Computed values

| Formula | System | Theory | Remark | Change in formation energy per unit tensile biaxial strain in the (001) plane for charge state +1 with the Fermi level at the valence band maximum [meV/%] | Strain derivative of the defect formation energy for uniaxial stress along [100] (tensile strain positive), charge state +1, EF at the VBM, minimum over defect orientations [meV/%] | Maximum strain derivative of the defect formation energy over orientations, uniaxial tension along [100], charge state +1, Fermi level at the VBM [meV/%] |
|---|---|---|---|---|---|---|
| α-alumina | Cl_O-N_O associate, most stable configuration of each charge state | r2SCAN | the supercell may bias an open shell's anisotropy; not checked against measurements | -266 | -102 | -78 |